Computed values

| crystal | symmetry | system | functional | remark | result |
|---|---|---|---|---|---|
| monoclinic Ga4InP4Sb | Cm, monoclinic | - | DFT-PBEsol | doubtful | average electron effective mass 0.07 m0 |
| monoclinic V2Sr3O8 | C2, monoclinic | biaxial ε∥ = +0.8%, (001) plane | DFT-PBEsol | - | ΔE vs. the undeformed cell 0.546 meV/atom; average in-plane stress (tensile positive) 1.016 GPa |